Q: What does HSE give for the PbSnSSe (11-20) surface (space group R3m) (10.5 Å thick film)?
A: The calculated minimum direct energy gap is 1.090 eV.

Q: What does GGA-PBEsol give for a neutral Al vacancy (site 3 of 4) in a sheet of Al8Te4SeS3 (32-atom cell) (remark: doubtful)?
A: The net spin magnetic moment per cell is 0.333 μB and the largest atomic spin magnetic moment is 0.058 μB.